Simulation summary

Compound; Symmetry; Case; Functional; Average DOS within approximately ±0.4 eV of the Fermi level [states/eV per atom]
TaNbMoRh; F-43m; neutral rhodium vacancy defect, 32-atom cell; GGA-PBEsol; 0.836